Computed values

[MACE-MPA-0 (machine-learned potential)] Ca2Zn4Al3Sn [#21]: aggregate shear-wave velocity VS = 2.624 km s⁻¹, ΘD (elastic) = 318.1 K
[PET-OMat-S (machine-learned potential)] Mg2Ni10AsP3 [C2]: aggregate shear-wave velocity VS = 2.858 km s⁻¹, ΘD (elastic) = 409.6 K
[PBEsol] MnFe4Ni5 [#83]: aggregate shear-wave velocity VS = 3.364 km s⁻¹, ΘD (elastic) = 504.4 K
[PET-OMat-S (machine-learned potential)] Ta3NbIr8 [#1]: aggregate shear-wave velocity VS = 2.708 km s⁻¹, ΘD (elastic) = 359.6 K
[PET-MAD-S 1.6 (machine-learned potential)] Y10CdAg [#139]: aggregate shear-wave velocity VS = 2.057 km s⁻¹, ΘD (elastic) = 218.3 K
[PET-OMat-S (machine-learned potential)] Sn2Ge2S6SeTe [#8]: aggregate shear-wave velocity VS = 2.278 km s⁻¹, ΘD (elastic) = 261.9 K
[SevenNet-0 (machine-learned potential)] Mg3CdPt6Si2 [#160]: aggregate shear-wave velocity VS = 1.522 km s⁻¹, ΘD (elastic) = 201.7 K
[MACE-MPA-0 (machine-learned potential)] Hf3Cr3As2P [#174] (remark: doubtful: it relaxed to a cell whose proportions differ from the given one's by over 8%): aggregate shear-wave velocity VS = 2.570 km s⁻¹, ΘD (elastic) = 344.9 K
[PET-MAD-S 1.6 (machine-learned potential)] Rb2Ag2CdHgSe4 [#21]: aggregate shear-wave velocity VS = 1.305 km s⁻¹, ΘD (elastic) = 143.7 K
[SevenNet-0 (machine-learned potential)] Ni9Ag2AuC3 [#164]: aggregate shear-wave velocity VS = 1.823 km s⁻¹, ΘD (elastic) = 274.2 K
[r2SCAN] Hf3ZrMo2Si4 [#38]: aggregate shear-wave velocity VS = 3.548 km s⁻¹, ΘD (elastic) = 457.7 K
[LDA] Sr5CaO6 [#12]: aggregate shear-wave velocity VS = 3.744 km s⁻¹, ΘD (elastic) = 492.4 K
[PET-OMAD-S (machine-learned potential)] Zn6Te5S [P31m]: aggregate shear-wave velocity VS = 2.075 km s⁻¹, ΘD (elastic) = 231.9 K
[PET-OMat-S (machine-learned potential)] Ru2TaNbC3 [P-1]: aggregate shear-wave velocity VS = 3.252 km s⁻¹, ΘD (elastic) = 469.0 K
[MACE-MPA-0 (machine-learned potential)] Ag2Zn4AlGaO8 [Amm2]: aggregate shear-wave velocity VS = 2.346 km s⁻¹, ΘD (elastic) = 335.7 K
[PBEsol] FrRbK2Br2Cl2 [P2/m]: aggregate shear-wave velocity VS = 1.469 km s⁻¹, ΘD (elastic) = 145.9 K
[PBEsol] Sc2Fe3Cu [P63/mmc]: aggregate shear-wave velocity VS = 2.972 km s⁻¹, ΘD (elastic) = 414.1 K
[SevenNet-0+D3(BJ) (machine-learned potential)] MgZn3Hf4N8 [C2]: aggregate shear-wave velocity VS = 2.599 km s⁻¹, ΘD (elastic) = 363.2 K
[PET-OMat-S (machine-learned potential)] Au3Zn2Cu6 [#12]: aggregate shear-wave velocity VS = 1.575 km s⁻¹, ΘD (elastic) = 220.1 K
[SevenNet-0 (machine-learned potential)] Sc3IrRhSn [I4/mmm]: aggregate shear-wave velocity VS = 1.802 km s⁻¹, ΘD (elastic) = 227.5 K
[PET-MAD-S 1.6 (machine-learned potential)] Sn4Pb3GeSe2Te6 [Pm]: aggregate shear-wave velocity VS = 1.501 km s⁻¹, ΘD (elastic) = 155.8 K
[Stillinger-Weber (force field)] Zn2Cd3HgS4Se2 [#1]: aggregate shear-wave velocity VS = 2.503 km s⁻¹, ΘD (elastic) = 287.5 K
[r2SCAN] In2GaAlP2As2 [#5]: aggregate shear-wave velocity VS = 2.942 km s⁻¹, ΘD (elastic) = 337.2 K
[PBEsol] Hf2TiCrN4 [#119]: aggregate shear-wave velocity VS = 3.900 km s⁻¹, ΘD (elastic) = 592.2 K